Simulation summary

formula & symmetry & system & theory & remark & ρ(300 K) [μΩ cm] \\
\hline
TaV$_3$Si$_2$C$_2$ & P3m1 & - & PBEsol & - & 28.3 \\
NiCoGe2Si2 & R3m & - & r2SCAN & - & 9.3 \\
Ta$_2$ZrTiN$_4$ & P3m1 & - & PBEsol & - & 46.1 \\
Ti$_2$WAl & P4/mmm & - & PBEsol & - & 23.4 \\
Sc$_4$SnN$_2$S & P$\bar{6}$m2 & - & PBEsol & - & 19.2 \\
Ti3C2 & R-3c & on the lattice of Mo3C2 & r2SCAN & - & 53.7 \\
AlPdNiIn & F$\bar{4}$3m & - & PBEsol & doubtful: two programs disagree under PBEsol & 12.4 \\
SrPtMg$_2$Si & I4mm & - & r2SCAN & - & 13.2 \\
LaAg$_3$Ga & Cm & - & PBEsol & - & 50.0 \\
LuNi & Pm$\bar{3}$m & - & PBEsol & - & 7.8 \\
Pd$_5$Zn$_2$Cu & I4/mmm & at the lattice parameters of Pd$_5$Au$_2$Cu & PBEsol & - & 13.4 \\
Ba$_3$La & P$\bar{6}$m2 & at the lattice parameters of Ba$_3$Sr & PBEsol & - & 110.5 \\